LAK on r2SCAN geometries run on InGaZnO₄ in the amorphous phase, Ga atom (bonded to 4 O; 3.35 Å from the defect) at an O vacancy (charge +2; the missing O was bonded to 1 Ga and 2 Zn; nearest metals Zn at 2.3 Å, Zn at 3.0 Å, Ga at 3.4 Å, Zn at 3.5 Å and Ga at 3.6 Å) (remark: such values missed their lab check; a learned potential made the glass; includes a lasting rearrangement of the glass) finished: quadrupole interaction constant C_Q of the ⁷¹Ga nucleus = 8.3 MHz